DFT results

Calculations on *CCHCHCHCC + *O → *CCCHCHCC + *OH on Mo(111) with harmonic transition-state theory on r2SCAN+rVV10//rev-vdW-DF2 (remark: the same calculation in rev-vdW-DF2 missed its lab check on barriers) yield a lg(kf/s⁻¹) at 200 °C, site-normalised, unit coverages of 0.0, a lg(kf/s⁻¹) at 300 °C, site-normalised, unit coverages of 2.3, a lg(kf/s⁻¹) at 400 °C, site-normalised, unit coverages of 3.9 and a log10 of the reverse rate constant in s⁻¹ at 300 °C, per site at unit coverages of 1.4.
With harmonic transition-state theory on rev-vdW-DF2, we obtain for NH3* → NH2* + H* on Ru(0001) already carrying 5.9 × 10¹⁴ NH/cm² (cell cross-section 1.02 nm^2) (remark: this method missed its lab check on clean surfaces' barriers) a decadic logarithm of the forward rate coefficient in s⁻¹ at 200 °C of 3.0, a decadic logarithm of the forward rate coefficient in s⁻¹ at 300 °C of 4.8 and a decadic logarithm of the forward rate coefficient in s⁻¹ at 400 °C of 6.1.
With harmonic transition-state theory on RPBE//rev-vdW-DF2, we obtain for the reaction NH3* + O* → NH2* + OH* on Si-terminated C49-TiSi2(021) (axes a < c < b) a lg(kf/s⁻¹) at 200 °C, site-normalised, unit coverages of 10.9, a lg(kf/s⁻¹) at 300 °C, site-normalised, unit coverages of 11.2, a lg(kf/s⁻¹) at 400 °C, site-normalised, unit coverages of 11.4 and a log10 of the reverse rate constant in s⁻¹ at 300 °C, per site at unit coverages of 5.9.
With harmonic transition-state theory on r2SCAN+rVV10//rev-vdW-DF2, we obtain for the reaction of adsorbed MoO2(NH3) to form adsorbed MoO(NH2)(OH) at the molybdenum/nitrogen-terminated (001) face of beta-phase Mo2N (remark: the same calculation in rev-vdW-DF2 missed its lab check on barriers) a decadic logarithm of the forward rate coefficient in s⁻¹ at 200 °C of 0.8, a decadic logarithm of the forward rate coefficient in s⁻¹ at 300 °C of 2.7, a decadic logarithm of the forward rate coefficient in s⁻¹ at 400 °C of 4.1 and a decadic logarithm of the backward rate coefficient in s⁻¹ at 300 °C of 5.9.
With harmonic transition-state theory on rev-vdW-DF2, we obtain for the decomposition of chemisorbed or physisorbed AlCl4 to surface-bound AlCl3 and Cl on Al/Rh-terminated RhAl(110) (remark: this method missed its lab check on barriers) a decadic logarithm of the forward rate coefficient in s⁻¹ at 200 °C of 7.3, a decadic logarithm of the forward rate coefficient in s⁻¹ at 300 °C of 8.2, a decadic logarithm of the forward rate coefficient in s⁻¹ at 400 °C of 8.8 and a log10 of the reverse rate constant in s⁻¹ at 300 °C, per site at unit coverages of 4.3.
Calculations on cyclo[CCCH2CHCHCCHCH]* → cyclo[CCCHCHCCHCHCH]* + H* on Rh(111) with harmonic transition-state theory on optB88-vdW//rev-vdW-DF2 (remark: the same calculation in rev-vdW-DF2 missed its lab check on barriers) yield a decadic logarithm of the forward rate coefficient in s⁻¹ at 200 °C of 6.1, a decadic logarithm of the forward rate coefficient in s⁻¹ at 300 °C of 7.4, a decadic logarithm of the forward rate coefficient in s⁻¹ at 400 °C of 8.3 and a log10 of the reverse rate constant in s⁻¹ at 300 °C, per site at unit coverages of 3.7.
With harmonic transition-state theory on r2SCAN+rVV10//rev-vdW-DF2, we obtain for the reaction CH3OH* + F* → CH3O* + HF* on Ir(211) (remark: the same calculation in rev-vdW-DF2 missed its lab check on barriers; the saddle is mainly another motion than the bond's breaking) a lg(kf/s⁻¹) at 200 °C, site-normalised, unit coverages of 8.7, a lg(kf/s⁻¹) at 300 °C, site-normalised, unit coverages of 9.2, a lg(kf/s⁻¹) at 400 °C, site-normalised, unit coverages of 9.5 and a log10 of the reverse rate constant in s⁻¹ at 300 °C, per site at unit coverages of 9.5.
With harmonic transition-state theory on r2SCAN+rVV10//rev-vdW-DF2, we obtain for the dissociation of adsorbed Mo(CO)3 into adsorbed Mo(CO)2 and CO on the Si-terminated (112) surface of tetragonal MoSi2 (remark: the same calculation in rev-vdW-DF2 missed its lab check on barriers) a decadic logarithm of the forward rate coefficient in s⁻¹ at 200 °C of 4.5, a decadic logarithm of the forward rate coefficient in s⁻¹ at 300 °C of 5.9, a decadic logarithm of the forward rate coefficient in s⁻¹ at 400 °C of 6.9 and a log10 of the reverse rate constant in s⁻¹ at 300 °C, per site at unit coverages of 11.0.
With harmonic transition-state theory on RPBE//rev-vdW-DF2, we obtain for Al(CH3)2Cl* → Al(CH3)Cl* + CH3* on the Al/Ni-terminated NiAl(110) surface with 12.8 preadsorbed Al atoms/nm² (cell cross-section 0.94 nm^2) (remark: may be too fast, as any rise to the separated fragments isn't counted) a decadic logarithm of the forward rate coefficient in s⁻¹ at 200 °C of 11.4, a decadic logarithm of the forward rate coefficient in s⁻¹ at 300 °C of 11.6, a decadic logarithm of the forward rate coefficient in s⁻¹ at 400 °C of 11.7 and a base-10 logarithm of the reactive sticking coefficient at 300 °C of -2.1.
With harmonic transition-state theory on RPBE//rev-vdW-DF2, we obtain for the reaction Ta(CH3)* + H* → Ta* + CH4* on N-terminated ε-TaN(10-11) (remark: the saddle is only one stage's, and another may be higher; DFT didn't follow the whole path) a lg(kf/s⁻¹) at 200 °C, site-normalised, unit coverages of -3.0, a lg(kf/s⁻¹) at 300 °C, site-normalised, unit coverages of 0.0, a lg(kf/s⁻¹) at 400 °C, site-normalised, unit coverages of 2.0 and a log10 of the reverse rate constant in s⁻¹ at 300 °C, per site at unit coverages of 13.0.
With harmonic transition-state theory on r2SCAN+rVV10//rev-vdW-DF2, we obtain for the decomposition of chemisorbed or physisorbed SiHF2 to surface-bound SiF2 and H on Co/Si-terminated CoSi(100) (remark: the same calculation in rev-vdW-DF2 missed its lab check on barriers; a stray imaginary mode, so a lower structure may lie near; no saddle was found on the path; the slab's lower magnetic state isn't used) a decadic logarithm of the forward rate coefficient in s⁻¹ at 200 °C of 9.8, a decadic logarithm of the forward rate coefficient in s⁻¹ at 300 °C of 10.6, a decadic logarithm of the forward rate coefficient in s⁻¹ at 400 °C of 11.2 and a log10 of the reverse rate constant in s⁻¹ at 300 °C, per site at unit coverages of 13.1.
Calculations on the reaction Ti(NH3)Cl* → Ti(NH3)* + Cl* on N/Ti-terminated TiN(100) with harmonic transition-state theory on rev-vdW-DF2 (remark: this method missed its lab check on barriers) yield a decadic logarithm of the forward rate coefficient in s⁻¹ at 200 °C of 1.3, a decadic logarithm of the forward rate coefficient in s⁻¹ at 300 °C of 3.5 and a decadic logarithm of the forward rate coefficient in s⁻¹ at 400 °C of 5.1.